We ran MACE-MPA-0+D3(BJ) (machine-learned potential) on ordered W0.5Mo0.5SSe (#8) and found that its mean atomic volume is 19 Å^3/atom.

We ran DFT (PBE) on a thin (010)-oriented layer of CoFe (slab thickness ca. 10 Å, Miller indices {110} referred to the underlying cubic lattice) and found that its magnetic moment is 2.3 μ_B/atom.

We ran DFT (r2SCAN) on a (001) slab of anhydrite (CaSO4) (#63) (3.5 Å thick) and found that its average nearest-neighbour interatomic distance is 1.633 Å, its z_max − z_min of the slab's atomic positions is 2.379 Å and its shortest interatomic distance is 1.469 Å.

When L12 MnPt3 (Pm-3m) is calculated with PW91 (remark: doubtful: it includes the strain energy of another functional's geometry), the formation energy per atom is -0.4 eV/atom.